{"compound": "orthorhombic PbZr2SnO8", "space_group": "Cmm2", "method": "GGA-PBE", "remark": "doubtful: it includes the strain energy of another functional's geometry", "enthalpy of mixing ΔH_mix from the Cmmm end members PbSn3O8 and PbZr3O8 [meV/atom]": 19.54}